Computed values

Compound & Symmetry & Case & Theory & Result \\
\hline
orthorhombic palladium boride (Pd$_2$B) & #58 & (110) face & RPBE & ΔE_OH* (RPBE) -0.41 eV \\
cubic Nb$_6$OsPd intermetallic & #200 & (321) face & DFT-r2SCAN & surface energy 2.73 J m-2 \\
tetragonal Ti$_2$Pd$_9$Pb intermetallic & #123 & - & DFT-r2SCAN & volume per atom 15.4 A^3/atom \\
V6AuSi & Pm-3 & - & r²SCAN+rVV10 & modulus of rigidity (G) 105 GPa; elastic modulus 269 GPa \\
monoclinic barium zinc gallium fluoride (BaZnGaF$_7$) & #14 & (111) face & DFT-r2SCAN & surface energy 0.54 J m-2 \\
hexagonal HfTi$_2$ intermetallic & #191 & - & revTPSS & formation energy per atom -0.01 eV/atom \\
In4S5 & C2/m & - & DFT-r2SCAN & electronic dielectric permittivity ε$_{el}$ (r2SCAN meta-GGA) 7.48 \\
In31ZrTe16S32 & Cm & - & r²SCAN+rVV10 & volume per atom 31.0 A^3/atom \\